Simulation summary

When the $\mathrm{Ni_{Au}}$ defect in AgAuHf (P4/nmm, #129) (1-in-8 replacement) is calculated with MS-B86bl (remark: doubtful: it includes the strain energy of another functional's geometry), the substitution energy is 0.77 eV. When a neutral Au interstitial in AuSbTe2 (Cmmm) (32-atom cell) is calculated with DFT (PBEsol), the density of states within about 0.4 eV of the Fermi level is 0.465 states/eV per atom. When the $\mathrm{N_{i}}$ (q = 0) defect in AlCoMo$_{3}$Nb$_{3}$ (R3, #146) (32-atom supercell, elemental reference states) is calculated with r2SCAN meta-GGA, the formation energy is -0.64 eV. When the $\mathrm{Zr_{Sc}}$ defect in Ga$_{2}$AgAu$_{2}$Sc (P-3m1, #164) (1-in-6 replacement) is calculated with PET-MAD-S 1.6 (machine-learned potential), the substitution energy is 0.49 eV.